DFT results

In₃Ru₆TaZr₂ in Cmmm, orthorhombic was studied in r2SCAN meta-GGA, where its a equals 4.553 Å, its b-axis length equals 13.67 Å, its cell length c equals 6.390 Å, its volumetric mass density equals 10.98 g/cm³ and its average distance from each atom to its closest neighbor equals 2.744 Å.
Within HSE06+D3, PtSe2O8 in C2/m (remark: doubtful: two programs disagree under rVV10) is found to have an a of 9.794 Å.
ordered K₀.₅Rb₀.₅TlO in Cm, monoclinic ((010) biaxial strain, ε = -2.4%) was studied in r2SCAN meta-GGA, where its a equals 13.04 Å, its b-axis length equals 3.706 Å, its cell length c equals 6.184 Å, its volumetric mass density equals 6.557 g/cm³, its average distance from each atom to its closest neighbor equals 2.455 Å and its minimum first-shell distance around Rb equals 2.781 Å.
ordered CdS₀.₅Se₀.₅ in P-4m2, tetragonal was studied in r2SCAN meta-GGA, where its a equals 4.251 Å, its cell length c equals 6.006 Å, its volumetric mass density equals 5.138 g/cm³, its average distance from each atom to its closest neighbor equals 2.582 Å and its shortest Cd–X distance (X any atom) equals 2.562 Å.